Computed values

When CuSm2RbS4 (space group Cmcm, no. 63) (at 300 K) is calculated with DFT-r2SCAN, the frequency ω at which the normalized cumulative κL reaches 50% is 43 cm⁻¹ and the frequency ω at which the normalized cumulative κL reaches 90% is 92 cm⁻¹.

When UVSe3 (space group Pnma) (at 300 K) is calculated with DFT-r2SCAN, the frequency ω at which the normalized cumulative κL reaches 50% is 39 cm⁻¹ and the frequency ω at which the normalized cumulative κL reaches 90% is 134 cm⁻¹.